formula	space group	functional	N(E_F) [per eV per atom]
MnFe2	Cmcm	DFT (r2SCAN)	0.61
YBi5	Cmmm	r²SCAN+rVV10	0.63
Hf3N	R-3c	DFT (r2SCAN)	0.66
Ba4Mg3Ga	P4/mmm	DFT (r2SCAN)	0.78
RbNaPa2S5	I4/mcm	r²SCAN+rVV10	0.19
VW2B2	P4/mbm	DFT (r2SCAN)	0.41
ordered BaGa3.5Al0.5	P-4m2	DFT (r2SCAN)	0.23
CrFe5	Cmmm	DFT (r2SCAN)	0.54